Q: What does rev-vdW-DF2 give for the (110) surface of Mg2Rh3In (space group P4/mmm) (4.4 Å film)?
A: The workfunction is 4.27 eV.

Q: What does r2SCAN give for Li2MnTeO6(100) surface (space group C2) (d_slab = 7.1 Å)?
A: The maximum spin magnetic moment on a single atom is 2.602 Bohr magnetons.

Q: What does PBEsol give for Zr6C2N(100) surface (space group P4_2/mnm) (d_slab = 10.8 Å)?
A: The workfunction is 3.01 eV.

Q: What does PBEsol give for Rb2AgBiCl6(100) surface (space group I4/m) (d_slab = 11.0 Å)?
A: The E_vac − E_VBM is 5.67 eV.

Task: estimate the PBEsol result for a neutral Al vacancy in La2AlSi2 (space group P4/mbm) (30-atom cell).
Answer: electronic DOS in a window of about ±0.4 eV centered on the Fermi energy 0.457 states/eV per atom

Task: estimate the r2SCAN result for MoVSe4 (space group Pmma).
Answer: electronic DOS in a window of about ±0.4 eV centered on the Fermi energy 0.390 states/eV per atom, spin polarization ratio near the Fermi energy -22.38 % and maximum spin magnetic moment on a single atom 0.859 Bohr magnetons

Task: estimate the r2SCAN result for the point defect H_O (3-fold site) in BaMnS2O8 (space group R-3) (sublattice concentration 1/32).
Answer: total magnetization of the cell 19 Bohr magnetons and maximum spin magnetic moment on a single atom 4.451 Bohr magnetons

Q: What does r2SCAN give for the point defect V_Al^0 (next to 6 Al and 6 Nb) in Nb2MoAlC2 (space group P3m1) (48 atoms per supercell, pure elements as reference) (remark: doubtful)?
A: The formation energy is 2.71 eV.

Q: What does r2SCAN give for B substituting for Zn (site 2 of 3) in Zn3S2Se (space group P21) (1 in 12)?
A: The unit cell dimension a is 3.886 angstrom, the b is 6.259 angstrom, the unit cell dimension c is 10.07 angstrom, the ⟨d⟩ from the doped site to its 4 NNs is 2.072 angstrom and the ΔV_atom/V_atom is -2.865 %.

Q: What does r2SCAN give for Cs2IrClBr5(100) surface (space group I4mm) (d_slab = 14.7 Å)?
A: The magnetic moment per atom is 0.11 μ_B/atom.

Q: What does r2SCAN give for Pd substituting for Fe in L12 Fe3Pt (space group Pm-3m) (1 in 24)?
A: The electronic DOS in a window of about ±0.4 eV centered on the Fermi energy is 0.813 states/eV per atom, the spin polarization ratio near the Fermi energy is -71.32 % and the maximum spin magnetic moment on a single atom is 3.015 Bohr magnetons.

Task: estimate the vdW-DF3-opt1 result for Ti3Rh (space group Cmcm) (remark: doubtful: it includes the strain energy of another functional's geometry).
Answer: E_form -0.46 eV per atom

Q: What does HSEsol give for NbW2MoSe8 (space group Cm)?
A: The electronic DOS in a window of about ±0.4 eV centered on the Fermi energy is 0.200 states/eV per atom.

Task: estimate the HSE06 result for the point defect Te_Se (site 2 of 2) in La4IrSe2S (space group P2/m) (sublattice concentration 1/8).
Answer: electronic DOS in a window of about ±0.4 eV centered on the Fermi energy 0.483 states/eV per atom

Task: estimate the r2SCAN+rVV10+SOC result for BaIr2As2(100) surface (space group I4/mmm) (d_slab = 8.1 Å).
Answer: electronic DOS in a window of about ±0.2 eV centered on the Fermi energy 0.329 states/eV per atom

Q: What does vdW-DF-cx give for the point defect Ga_V in Ni3V2O8 (space group Cmce) (sublattice concentration 1/4) (remark: doubtful: it includes the strain energy of another functional's geometry)?
A: The substitution energy E_sub is 3.90 eV.